compound; symmetry; system; functional; remark; result
Pd12Au3Sb; P4/mmm; neutral Sb-on-Pd antisite (site 3 of 5), 32-atom cell; PBEsol; -; DOS near E_F (about ±0.4 eV) 0.882 states/eV per atom
hexagonal Se2 Zr1; P-6m2; -; LDA; -; DOS near E_F (about ±0.4 eV) 0.353 states/eV per atom
tetragonal Nb1 Sb1 Ta2; P42/mmc; neutral Nb on the Ta site (Nb(Ta)), 32-site supercell; PBEsol; -; DOS near E_F (about ±0.4 eV) 0.578 states/eV per atom
Zr2Pt3NiSi4; P-4m2; Zn substituting for Ni, 1 in 4; PBEsol; -; DOS near E_F (about ±0.4 eV) 0.376 states/eV per atom
HfZnGa6; P4/mmm; -; HSE06; -; DOS near E_F (about ±0.4 eV) 0.334 states/eV per atom
tetragonal C1 Cr1 N2 Ti2; I4mm; neutral N vacancy (V(N)) (next to 1 Cr and 5 Ti), 30-site supercell; HSE06; not the ground state; "DOS near E_F (about ±0.4 eV) 0.192 states/eV per atom; spin polarisation of the electronic states near the Fermi level -14.92 %; M_tot per cell 12.18 Bohr magnetons; largest local magnetic moment (spin contribution) 2.541 Bohr magnetons"
Ti8Ta2C5; P-1; -; SOGGA; -; DOS near E_F (about ±0.4 eV) 0.628 states/eV per atom
monoclinic Ag8 Al3; C2/m; -; HSE06; -; DOS near E_F (about ±0.4 eV) 0.231 states/eV per atom